Computed values

With HSE, we obtain for Cd2Zn2SeTe3 (space group R3m, rhombohedral) a formation energy per atom of -0.6 eV per atom.